- diamond cubic elemental silicon, Ca_i center, net spin 0 μB at charge +2 and 1 μB at charge +1: DD-r2SCAN generalised configuration coordinate offset ΔQ between the +2 and +1 charge states 0.47 amu^½ Å, maximum ionic displacement between the +2 and +1 charge states 0.03 Å
- beta-Si3N4 [P63/m], interstitial Ti, net spin 2 μB at charge +2 and 3 μB at charge +1: DD-r2SCAN generalised configuration coordinate offset ΔQ between the +2 and +1 charge states 0.65 amu^½ Å, maximum ionic displacement between the +2 and +1 charge states 0.04 Å
- alpha-aluminum(III) oxide, Au_i center, net spin 1 μB at charge 0 and 0 μB at charge -1: r²SCAN (remark: one charge is never the lowest (negative U)) generalised configuration coordinate offset ΔQ between the 0 and -1 charge states 5.07 amu^½ Å, maximum ionic displacement between the 0 and -1 charge states 0.55 Å
- baddeleyite-type hafnium(IV) oxide, Ru_i center, net spin 0 μB at charge 0 and 1 μB at charge -1, in a metastable form at charge 0: r²SCAN (remark: one charge is never the lowest (negative U)) generalised configuration coordinate offset ΔQ between the 0 and -1 charge states 4.43 amu^½ Å, maximum ionic displacement between the 0 and -1 charge states 0.54 Å